Calculated properties

* ordered Sr0.5Ca0.5MgAg2 [Pmm2, no. 25]: DFT (r2SCAN) volume 24.4 Å³/atom
* SnKFI2 [P2_1/m, no. 11]: HSE06+D3 volume 33.0 Å³/atom